Crystal  Symmetry  Case  Functional  Median free path (heat carriers) [nm]  Median speed (heat carriers) [km/s]  Median lifetime (heat carriers) [ps]
beta-TiBr3  P63/mcm  at 300 K  r2SCAN+U+rVV10  19  2.4  7.6
TiMnO3-I  -  at 600 K  r2SCAN+U  19  3.9  3.7
BaS3  P-42_1m  at 300 K  r2SCAN+rVV10  34  2.5  11
SrPt(BO3)2  R-3  at 300 K  r2SCAN meta-GGA  59  3.0  15
VTaO4  P2/c  at 300 K  r2SCAN+U  68  3.0  18
Mo2SeS3  P-6m2  at 600 K  r2SCAN+rVV10  70  3.5  17
ZrSe2  R-3m  at 600 K  r2SCAN+rVV10  33  2.8  9.5
EuCa3Br8  R-3m  at 300 K  r2SCAN+rVV10  9.8  1.6  5.2
BaNaP  P-62m  at 600 K  r2SCAN+rVV10  14  2.3  6.2
M'-LuTaO4  P2/c  at 300 K  r2SCAN meta-GGA  12  2.5  5.6
PtGeS  Pca2_1  at 300 K  r2SCAN meta-GGA  140  2.6  51
Sc3AsTe3  P2_1/m  at 600 K  r2SCAN+rVV10  20  1.8  11